First-principles data

With DFT-r2SCAN, we obtain for rhombohedral PtBaS6 (space group No. 148) a volume of 21.9 Å³/atom.
With r²SCAN+rVV10, we obtain for trigonal PtSeS (space group No. 156) a volume of 19.8 Å³/atom.
Calculations on tetragonal SrSbH (space group No. 129) with r²SCAN+rVV10 yield a volume of 25.4 Å³/atom.
Calculations on tetragonal Cu4KS3 (space group No. 123) with r²SCAN+rVV10 yield a volume of 16.9 Å³/atom.